First-principles data

We ran r2SCAN on B on P's site in zinc-blende GaP in F-43m (remark: this charge state isn't settled) and found that its d_min(B–Ga), q = 0 is 2.07 Å and its off-center distance of the B dopant, charge state 0 is 0.04 Å.